DFT results

Compound	Space group	Case	Functional	Result
CeGe3Ir	I4mm	(100) surface, 4.4 Å film	PBEsol	mean distance to the nearest neighbour 2.580 Å; distance between the film's outermost nuclei 3.089 Å; shortest distance between two atoms 2.460 Å
Mg4Au2In	R-3m	(10-11) surface, 11.9 Å film	r²SCAN	mean distance to the nearest neighbour 2.708 Å; distance between the film's outermost nuclei 11.37 Å; shortest distance between two atoms 2.614 Å
AsBaCaCdP	Cmc2_1	(100) surface, 8.7 Å film	r²SCAN	mean distance to the nearest neighbour 2.770 Å; distance between the film's outermost nuclei 6.719 Å; shortest distance between two atoms 2.582 Å
Al12Ni	Im-3	(001) surface, 7.5 Å film	r²SCAN	mean distance to the nearest neighbour 2.611 Å; distance between the film's outermost nuclei 6.457 Å; shortest distance between two atoms 2.505 Å
F6SrVZn	P312	(11-20) surface, 10.8 Å film	HSE06	mean distance to the nearest neighbour 2.058 Å; distance between the film's outermost nuclei 9.969 Å; shortest distance between two atoms 1.908 Å
Sr8Ca	I4/mmm	(001) surface, 11.8 Å film	r²SCAN	mean distance to the nearest neighbour 4.165 Å; distance between the film's outermost nuclei 9.098 Å; shortest distance between two atoms 4.093 Å
ScHfAu4	-	(010) film, about 9 Å thick ({100} on the underlying tetragonal axes), with Hg for the outermost Au	PBEsol	mean distance to the nearest neighbour 2.806 Å; height between the outermost atoms 7.728 Å; distance from a replaced site to the nearest atom of the rest of the film 2.901 Å
Cd3Hg2S4Se	I-4m2	(100) surface, 4.2 Å film	HSE06	mean distance to the nearest neighbour 2.474 Å; distance between the film's outermost nuclei 3.055 Å; shortest distance between two atoms 2.454 Å
HfCrSi	Pnma	(001) surface, 11.7 Å film	r²SCAN	mean distance to the nearest neighbour 2.492 Å; distance between the film's outermost nuclei 10.35 Å; shortest distance between two atoms 2.376 Å
FeMo2Ta3	P4/mmm	(101) surface, 9.0 Å film	r²SCAN	mean distance to the nearest neighbour 2.641 Å; distance between the film's outermost nuclei 7.723 Å; shortest distance between two atoms 2.559 Å
AlMgPdPt	F-43m	(110) surface, 4.4 Å film	r²SCAN	mean distance to the nearest neighbour 2.582 Å; distance between the film's outermost nuclei 2.756 Å; shortest distance between two atoms 2.527 Å
As2Ga3In2Sb3	Imm2	(100) surface, 4.3 Å film	r²SCAN	mean distance to the nearest neighbour 2.564 Å; distance between the film's outermost nuclei 3.298 Å; shortest distance between two atoms 2.389 Å
AuLa2	Pnma	(001) surface, 18.8 Å film	r²SCAN	mean distance to the nearest neighbour 3.026 Å; distance between the film's outermost nuclei 17.37 Å; shortest distance between two atoms 2.963 Å
HgS2SeZn2	P3m1	(11-20) surface, 9.9 Å film	HSE06	mean distance to the nearest neighbour 2.363 Å; distance between the film's outermost nuclei 8.692 Å; shortest distance between two atoms 2.281 Å
Ag6LaSr2	-	film with its surfaces parallel to the (10-10) planes, about 14 Å thick ({11-20} on the underlying hexagonal axes), with Cu for the outermost Ag	PBEsol	mean distance to the nearest neighbour 2.755 Å; height between the outermost atoms 11.36 Å; distance from a replaced site to the nearest atom of the rest of the film 2.539 Å
HgMnSe2	R-3m	(11-20) surface, 6.7 Å film	r²SCAN	mean distance to the nearest neighbour 2.569 Å; distance between the film's outermost nuclei 5.688 Å; shortest distance between two atoms 2.360 Å
As2AuPdSr	-	film with its surfaces parallel to the (100) planes, about 9 Å thick (on the ordered crystal's own axes), with Cd for the outermost Au	PBEsol	mean distance to the nearest neighbour 2.658 Å; height between the outermost atoms 7.163 Å; distance from a replaced site to the nearest atom of the rest of the film 2.649 Å
Cu8Ge	I4/mmm	(100) surface, 15.3 Å film	r²SCAN	mean distance to the nearest neighbour 2.485 Å; distance between the film's outermost nuclei 13.73 Å; shortest distance between two atoms 2.414 Å
HgSeSn	P3m1	(11-20) surface, 8.3 Å film	HSE06	mean distance to the nearest neighbour 2.804 Å; distance between the film's outermost nuclei 9.297 Å; shortest distance between two atoms 2.642 Å
Ca3YZr2N6	C2/m	(010) surface, 15.1 Å film	r²SCAN	mean distance to the nearest neighbour 2.245 Å; distance between the film's outermost nuclei 13.64 Å; shortest distance between two atoms 2.050 Å
Sn2Ta	Fddd	(100) surface, 4.2 Å film	r²SCAN	mean distance to the nearest neighbour 2.747 Å; distance between the film's outermost nuclei 3.259 Å; shortest distance between two atoms 2.659 Å
HfZr2Rh2NiAl3	Amm2	(010) surface, 18.2 Å film	r²SCAN	mean distance to the nearest neighbour 2.585 Å; distance between the film's outermost nuclei 16.65 Å; shortest distance between two atoms 2.439 Å
CaCu2Ge2Sc	P-3m1	(11-20) surface, 8.4 Å film	r²SCAN	mean distance to the nearest neighbour 2.551 Å; distance between the film's outermost nuclei 6.627 Å; shortest distance between two atoms 2.400 Å
Al2Cu3Pt2	R3m	(11-20) surface, 4.1 Å film	r²SCAN	mean distance to the nearest neighbour 2.507 Å; distance between the film's outermost nuclei 2.955 Å; shortest distance between two atoms 2.437 Å